Computed values

At the r2SCAN level, Zr4Rh7Si6 (#229) shows a modulus of rigidity (G) of 104 GPa and an E-modulus of 267 GPa.
At the PBEsol level, ScNiAl2 (#63) shows a modulus of rigidity (G) of 69 GPa and an E-modulus of 172 GPa.